First-principles data

r2SCAN gives TlAg2AuF8 (thallium silver gold fluoride) (space group P-1) a magnitude of the Au quadrupole coupling constant of 154 MHz and a frequency of the uppermost Au NQR line of 78.0 MHz. r2SCAN gives Sr2PdAuN (strontium palladium gold nitride) (space group P4/mmm) a magnitude of the Au quadrupole coupling constant of 107 MHz and a frequency of the uppermost Au NQR line of 53.3 MHz. r2SCAN predicts that intermetallic PdAuZn (space group I4mm) has a magnitude of the Au quadrupole coupling constant of 41.1 MHz and a frequency of the uppermost Au NQR line of 20.5 MHz. r2SCAN predicts that CaAu2Ge2 (space group I4/mmm) has a magnitude of the Au quadrupole coupling constant of 49.7 MHz and a frequency of the uppermost Au NQR line of 24.9 MHz.